Computed values

compound & space group & case & method & remark & mass-weighted displacement ΔQ between the charge states (-2/-3) [amu^½ Å] & largest displacement of an atom between the charge states (-2/-3) [Å] \\
\hline
monoclinic HfO$_2$ & P2$_1$/c & Ru at the Hf position, spin state with total moment 0 μB for defect charge -2 and 1 μB for defect charge -3 & DFT-HSE06 & one charge is never the lowest (negative U) & 13.00 & 1.20 \\